Crystal & Symmetry & System & Method & Remark & Result \\
\hline
Re & P63/mmc & interstitial N, under 1 bar of N2, if no compound forms & r²SCAN & this method missed its lab check on heats of solution & log₁₀ solubility of N (N/host atomic ratio) at 100 °C -7.4; log₁₀ solubility of N (N/host atomic ratio) at 400 °C -6.2; log₁₀ solubility of N (N/host atomic ratio) at 800 °C -5.5 \\
NiSi$_{2}$ & Fm$\bar{3}$m, No. 225 & N$_{\mathrm{i}}$, NH$_{3}$ and H$_{2}$ partial pressures of 1 bar each, compound formation neglected & PBEsol on rescaled r2SCAN geometries & not checked against measurements & log₁₀ solubility of N (N/host atomic ratio) at 100 °C -29.4; log₁₀ solubility of N (N/host atomic ratio) at 400 °C -15.3; log₁₀ solubility of N (N/host atomic ratio) at 800 °C -8.6 \\
Ni$_{3}$Al & Pm$\bar{3}$m, No. 221 & N$_{\mathrm{i}}$, N$_{2}$ partial pressure of 1 bar, provided no compound precipitates & PBEsol on rescaled r2SCAN geometries & not checked against measurements; run without spin, though r2SCAN would give the crystal moments & log₁₀ solubility of N (N/host atomic ratio) at 800 °C -2.3 \\